[hybrid DFT (HSE06)] C (Fd-3m), O on C's site next to a vacancy of C, charge +1, spin 1/2, about Cs symmetry, nucleus: C with 3 C at 1.49 to 1.51 Å, 2.66 Å from the atom with the most spin (remark: may be spin-contaminated): ¹³C Fermi contact term a = -130 MHz, b(¹³C) (where A∥ = a + 2b) = -43.1 MHz, Voronoi spin population of the atom = -0.422 electrons, site-projected net spin of s character (PAW sphere) = -0.026 electrons, atomic p spin population ρ_p (PAW sphere) = -0.244 electrons
[hybrid DFT (HSE06)] 4H-carborundum, vanadium dopant on a Si site paired with a P dopant on a Si site, 4H polytype, charge +1, spin 1/2, on the quasi-cubic site of Si and the quasi-cubic site of Si, about C1 symmetry, nucleus: C with 3 Si at 1.87 to 1.88 Å and 1 V at 1.98 Å, 1.98 Å from the atom with the most spin: ¹³C Fermi contact term a = -20.0 MHz, b(¹³C) (where A∥ = a + 2b) = 0.97 MHz, Voronoi spin population of the atom = -0.013 electrons, site-projected net spin of s character (PAW sphere) = -0.003 electrons, atomic p spin population ρ_p (PAW sphere) = -0.018 electrons